{"formula": "V(NEtMe)4 adsorbed on hydroxylated α-Al2O3(0001), with 15.3 bridging OH per nm²", "case": "coverage 0.73 per nm², intact", "xc": "r²SCAN+rVV10", "net Bader charge of the adsorbate [e]": 0.00, "adsorbate-induced shift of the vacuum level [eV]": 0.02, "modulus of the adsorbate's Hirshfeld-projected spin magnetic moment [μB]": 1.03}
{"formula": "reaction MoO2F2(g) + 3 SiH4(g) → Mo(s) + SiF2(g) + 2 SiH3OH(g) + 2 H2(g)", "xc": "optB88-vdW//rev-vdW-DF2", "remark": "this method missed its lab check, putting depositions too far uphill", "electronic contribution to the reaction energy [eV]": -1.78, "reaction free energy at 200 °C with each gas at 1 bar [eV]": -2.38, "reaction free energy at 300 °C with each gas at 1 bar [eV]": -2.53, "reaction free energy at 400 °C with each gas at 1 bar [eV]": -2.69}
{"formula": "a-InGaZnO4 (cooling rate 3 K/ps)", "case": "In atom (bonded to 5 O; to 6 O without the defect; 2.29 Å from the defect) at an O vacancy (charge +2; the missing O was bonded to 3 In; nearest metals In at 1.9 Å, In at 2.3 Å, In at 2.3 Å, Ga at 3.0 Å and Ga at 3.5 Å)", "xc": "r2SCAN meta-GGA", "remark": "such values missed their lab check, which had only other elements; a learned potential made the glass", "¹¹⁵In nuclear quadrupole coupling constant (C_Q) [MHz]": 207, "EFG asymmetry parameter η": 0.16}
{"formula": "a-Si3N4 with 4.3 NH2/nm² and 4.3 NH/nm²", "case": "reaction [C5H7O2]* + MoOF4 → F* + [C5H7O2]MoOF3 at a full inhibitor layer of acetylacetone (enol) (bound by Hacac + NH2* → C5H7O2* + NH3; 3.4 per nm²), 1.16 nm² cell, gas at 10 Pa", "xc": "transition-state theory on r²SCAN+rVV10", "remark": "not checked against measurements; its edge-sharing tetrahedra may be unusually reactive; one patch of a glass that a learned potential made; the slab has a lower form; with estimated vibrations", "log₁₀ of the net reaction rate per surface site (s⁻¹) at 250 °C, side reactions ignored": -18.2, "log₁₀ of the net reaction rate per surface site (s⁻¹) at 400 °C, side reactions ignored": -13.7, "log₁₀ of the net reaction rate per surface site (s⁻¹) at 550 °C, side reactions ignored": -10.9}
{"formula": "the gas-phase dissociative electron attachment e⁻ + CoCp(NH3) → Co(NH3) + Cp⁻", "xc": "B2GP-PLYP-D3(BJ)//ωB97X-D3(BJ)", "remark": "not checked against measurements; a ground state's spin is unsure", "Eth (thermochemical, 0 K) [eV]": 2.12}
{"formula": "gas-phase reaction Ru(dmpd)2 + Si(NH2)4 → Ru(NHSi(NH2)3)(dmpd) + Hdmpd", "case": "second reactant: a molecular model of an amino group; surface modeled: silicon nitride; Hdmpd: 2,4-dimethyl-1,3-pentadiene, dmpd: 2,4-dimethylpentadienyl", "xc": "r²SCAN-D4//ωB97X-D3(BJ)", "remark": "not checked against measurements; the new group bends back onto the metal, which a surface may not allow", "reaction enthalpy ΔHr (298 K) [kJ/mol]": 87.5}
{"formula": "adsorbed Ni(CH2CHCH2)(CH2CHCH) on Ni/Si-terminated NiSi(111)", "xc": "r²SCAN+rVV10//rev-vdW-DF2", "remark": "the same calculation in rev-vdW-DF2 missed its lab check", "ΔEf (vs. Ni(s), CH4(g), H2(g)) [eV]": 4.37}
{"formula": "B2LuOs3", "sg": "P6/mmm", "case": "r2SCAN structure", "xc": "PBEsol + Boltzmann transport with a constant mean free path", "remark": "not checked against measurements", "transverse orbital magnetoresistance Δρ/ρ at Bλ = 100 T nm (averaged over three axes) [%]": 2.2, "transverse orbital magnetoresistance Δρ/ρ at Bλ = 1000 T nm (averaged over three axes) [%]": 44, "three-axis-averaged longitudinal orbital magnetoresistance at Bλ = 100 T·nm [%]": 1.2, "three-axis-averaged longitudinal orbital magnetoresistance at Bλ = 1000 T·nm [%]": 18}
{"formula": "monoclinic P21/c Hf0.5Zr0.5O2 with 12.5% cation-site In doping and 3.12% of O sites vacant for charge compensation", "case": "stress-free, one quasi-random Hf14Zr14In4O62 cell", "xc": "r2SCAN meta-GGA", "remark": "not checked against measurements", "pseudocubic lattice parameter, shortest axis [Å]": 5.165, "length of the middle pseudocubic axis [Å]": 5.191, "long-axis lattice parameter of the pseudocubic cell [Å]": 5.329}
{"formula": "hydroxylated monoclinic HfO2(-111), with 2.3 terminal OH and 2.3 bridging OH per nm²", "case": "O atom (in C6H17HfN2O; bonded to H and Hf, and to Hf of the surface) of the adsorbed product of the step O-Hf(NEtMe)3* + H2O → O-Hf(NEtMe)2(OH)* + HNEtMe (earlier: Hf(NEtMe)4 binds at O-H and loses NEtMe as HNEtMe), coverage 0.76 per nm²", "xc": "r²SCAN ΔSCF on r²SCAN+rVV10 geometries", "remark": "its lab check passed, but had no case like this; the product may have lower forms", "O 1s XPS peak position on a binding-energy scale zeroed at the adsorbate-free surface's vacuum level and calibrated with one measured line [eV]": 537.32, "O 1s core-level shift with respect to the substrate line [eV]": 2.11, "O 1s XPS shift due to initial-state effects, measured from the substrate's own peak [eV]": 1.03, "final-state component of the O 1s CLS (referenced to the substrate line) [eV]": 1.08}
{"formula": "the gas-phase dissociation SiMe2(OH) → SiMe2 + OH", "xc": "PBE0-D3(BJ)//ωB97X-D3(BJ)", "remark": "not checked against measurements", "bond dissociation energy D_0 [eV]": 4.36}
{"formula": "ZrO2:Mg (Pca2₁, 3.12% cation-site substitution, 1.56% of O sites vacant for charge balance)", "case": "(001) film at -1% biaxial strain, one quasi-random Zr31MgO63 cell, uniform polarization reversal with oxygen crossing the cation planes, through Pbcm", "xc": "DFT-LDA", "remark": "the same calculation in r2SCAN+rVV10 missed its lab check; real films switch at far lower fields", "ideal coercive field from the steepest point of the switching energy profile, forward [MV/cm]": 14.7, "ideal coercive field from the steepest point of the switching energy profile, backward [MV/cm]": 14.7}
{"formula": "hydrolysis of SiF3–OSi(OH)3 (a cluster mimicking SiO2) at the Si–O bond promoted by H2SO4(aq)", "case": "3 further explicit waters, etchant at 1 mol/L, its parts already together, associative path", "xc": "ωB97M-V/SMD//B3LYP-D4", "remark": "this method missed its lab check; no saddle was found, so a constrained structure stands in for it", "relative Gibbs energy of TS1 (Si-O formation, 25 °C, separated reactants taken as zero) [kJ/mol]": 25.6}
{"formula": "zincblende gallium(III) arsenide", "case": "point defect P_Ga, charge +1, 1 unpaired electron, no free-carrier scattering", "xc": "HSE06 (partly with r²SCAN force constants) + T-matrix and Boltzmann transport", "remark": "the same calculation in r2SCAN missed its lab check on dopants that give free carriers; the defect's scattering is probably a little low; leaves out scattering by the defect's spin or reorientation; from a small supercell, whose images affect the defect strongly", "phonon thermal conductivity at 300 K and a defect density of 1 × 10¹⁷ cm⁻³ [W/(m K)]": 45.9, "κph (T = 300 K, n_def = 1 × 10¹⁸ cm⁻³) [W/(m K)]": 43.6, "lattice thermal conductivity κl (300 K, 1e19 defects/cm³) [W/(m K)]": 33.9, "κph (T = 300 K, N_def = 1 × 10²⁰ cm⁻³) [W/(m K)]": 17.4, "phononic thermal conductivity at 300 K with 1 × 10²¹ defects per cubic centimetre [W/(m K)]": 5.41}
{"formula": "monoclinic (P21/c) HfO2 with La on 6.25% of the cation sites and F on 3.12% of the anion sites", "case": "stress-free, one quasi-random Hf30La2O62F2 cell", "xc": "r²SCAN+rVV10", "remark": "not checked against measurements", "pseudocubic lattice parameter, shortest axis [Å]": 5.150, "length of the middle pseudocubic axis [Å]": 5.211, "long-axis lattice parameter of the pseudocubic cell [Å]": 5.306}
{"formula": "free-standing α-Ga2O3(01-12) slab (corundum, R-3c) with 4 cation layers", "case": "indexed on a 5.0 × 5.0 × 13.4 Å cell, bare", "xc": "HSE06 on r²SCAN+rVV10 geometries", "remark": "not checked against measurements", "surface energy σ (mean of both faces) [J/m²]": 1.4, "energy relative to the bulk β (C2/m) phase [meV per cation]": 634.1, "energy of the crystal that it was cut from relative to the bulk β (C2/m) phase [meV per cation]": 73.3, "unsigned vacuum potential jump ΔV_vac between opposite faces [eV]": 0.00}
{"formula": "α-cristobalite SiO2(101) surface with 4.9 single silanol groups per nm²", "case": "O atom (in C4H10AlO4; bonded to O and Al) of the adsorbed product of the step O-AlMe(OiPr)* + O3 → O-Al(OiPr)(OOOMe)* (earlier: AlMe2(OiPr) monomer binds at O-H and loses Me as CH4), coverage 0.61 per nm²", "xc": "r²SCAN ΔSCF on r²SCAN+rVV10 geometries", "remark": "its lab check passed, but had no case like this; the product may have lower forms", "O 1s XPS shift due to initial-state effects, measured from the substrate's own peak [eV]": 0.75}
{"formula": "gas-phase reaction cyclo[C(CH(CH3)2)CH2CH2CH(CH3)CH2CH] → cyclo[C(CH(CH3)2)CH2CH2CH(CH3)CHCH] + H", "xc": "optB88-vdW//PBE0-D3(BJ)", "remark": "not checked against measurements", "heat of reaction, ΔH, at 298 K [kJ/mol]": 334.4}
{"formula": "(2×1)-reconstructed Si(100) surface with each dimer atom capped by one H", "case": "Cl atom (in Cl3Ga; bonded to Ga, and to Si of the surface) of reacted GaCl3 (inserted into a surface Si-Si bond), coverage 0.85 per nm²", "xc": "PBEsol ΔSCF on r²SCAN+rVV10 geometries", "remark": "its lab check passed, but had no case like this; other products may be lower", "Cl 2p3/2 XPS peak position on a binding-energy scale zeroed at the adsorbate-free surface's vacuum level and calibrated with one measured line [eV]": 204.38}
{"formula": "Al-doped wurtzite Zn0.67Mg0.33O with Al on 8.33% of cation sites and charge-compensating vacancies on 4.17% of cation sites", "case": "stress-free, one quasi-random Zn26Mg16Al4O48 cell, single domain", "xc": "DFT-LDA", "remark": "not checked against measurements", "C11 [GPa]": 202, "C12 [GPa]": 118, "C13 [GPa]": 105, "C33 [GPa]": 155, "C44 [GPa]": 40}
{"formula": "tantalum disilicide", "sg": "P6222", "case": "point defect Ru_Ta, rich limits set by the pure elements or spontaneous vacancies, ignoring other compounds", "xc": "r2SCAN meta-GGA", "remark": "not checked against measurements", "heat of solution of bulk ruthenium at the Ta-rich limit [eV]": 0.77, "heat of solution of bulk ruthenium at the Si-rich limit [eV]": -0.61}
{"formula": "amorphous In-Ga-Zn oxide (In:Ga:Zn = 3:1:1)", "case": "O atom (bonded to 3 In and 1 Zn at 2.04 to 2.28 Å), defect-free, quenched sample 4", "xc": "LAK on r²SCAN geometries", "remark": "such values missed their lab check; a learned potential made the glass", "oxygen-17 quadrupolar coupling C_Q [MHz]": 2.45}
{"formula": "substitutional Sn at a top-layer Ni site of the Ni-terminated δ-Ni2Si(100) surface", "case": "axes b < a < c", "xc": "r²SCAN+rVV10 on rescaled rev-vdW-DF2 geometries", "remark": "the same calculation in rev-vdW-DF2 missed its lab check on pure metals", "segregation energy E_seg with respect to the same type of site at a depth of 4.4 Å (negative if this site is favoured) [eV]": -3.88}
{"formula": "the reaction SiCl3CH2CHCH2* → SiCl2CH2CHCH2* + Cl* on Si-terminated MnP-type RhSi(011) (axes b < a < c)", "xc": "r²SCAN+rVV10//rev-vdW-DF2", "remark": "the same calculation in rev-vdW-DF2 missed its lab check", "Ea from the adsorbed reactant [eV]": 1.05, "transition-state level on the energy profile, with the gas-phase reactant as zero [eV]": -0.20}
{"formula": "the reaction cyclo[C(CH2CH3)(Si)CHCHCHCH]* → (EtCp)* + Si* on Ru/Si-terminated CsCl-type RuSi(110)", "xc": "harmonic transition-state theory on RPBE//rev-vdW-DF2", "base-10 logarithm of the forward reaction rate constant in s⁻¹ at 200 °C": 8.4, "base-10 logarithm of the forward reaction rate constant in s⁻¹ at 300 °C": 9.4, "base-10 logarithm of the forward reaction rate constant in s⁻¹ at 400 °C": 10.1, "log10 of the backward rate constant in site⁻¹ s⁻¹ at 300 °C and unit coverages": 11.2}
{"formula": "gas-phase DEA pathway of Mo(CO)(N2) with Mo(CO)⁻ as the ionic fragment and N2 as the neutral fragment", "xc": "ωB97M-V//ωB97X-D3(BJ)", "remark": "not checked against measurements; a ground state's spin is unsure; spin-contaminated", "Eth (thermochemical, 0 K) [eV]": -0.20}
{"formula": "Al2Ti", "sg": "Cmmm", "case": "chemical (antisite) disorder, long-range order parameter 0.74, where 1 is ordered and 0 random", "xc": "DFT (PBEsol)", "closest Ti···Ti contact [Å]": 2.67, "shortest Ti–Al distance [Å]": 2.67, "closest Al···Al contact [Å]": 2.67}
{"formula": "gas-phase dissociative electron attachment e⁻ + ZrMe4 → ZrMe3 + CH3⁻", "xc": "r²SCAN-D4//ωB97X-D3(BJ)", "remark": "not checked against measurements", "Eth (thermochemical, 0 K) [eV]": 3.12}
{"formula": "gaseous GeCl2(NHMe2)", "case": "name: dichloro(dimethylamine)germanium", "xc": "binary-encounter-Bethe (BEB) theory on Hartree-Fock orbitals with an ωB97M-V threshold", "remark": "not checked against measurements", "70 eV total electron ionisation (EI) cross-section [Å²]": 17.4, "100 eV total electron ionisation (EI) cross-section [Å²]": 16.7, "200 eV total electron ionisation (EI) cross-section [Å²]": 13.0, "500 eV total electron ionisation (EI) cross-section [Å²]": 7.46, "1000 eV total electron ionisation (EI) cross-section [Å²]": 4.48}
{"formula": "F at the Cu Σ3 (112)[1-10] symmetric tilt GB (fcc)", "case": "one solute atom per 0.63 nm²", "xc": "r2SCAN meta-GGA", "remark": "not checked against measurements", "E(solute at its most stable site on either fracture surface) − E(solute on a substitutional site in bulk Cu) [eV]": -2.79}
{"formula": "Na atom dissolved interstitially in amorphous Al2O3", "case": "charge +1, Fermi level at mid-gap, mean over cells' lowest sites", "xc": "HSE06 on r²SCAN geometries", "remark": "not checked against measurements; a learned potential made the glass", "incorporation energy relative to an isolated Na atom [eV]": -2.72}
{"formula": "the gas-phase reaction Si(CH3)3(OCH(CH2N(CH3)2)(CH3)) → CH3N(CH3)CH2CHCH2 + Si(CH3)3(OH)", "xc": "r²SCAN-D4//PBE0-D3(BJ)", "remark": "the same calculation in ωB97M-V missed its lab check on main-group barriers", "one-step enthalpy of activation, 298 K [kJ/mol]": 239.1}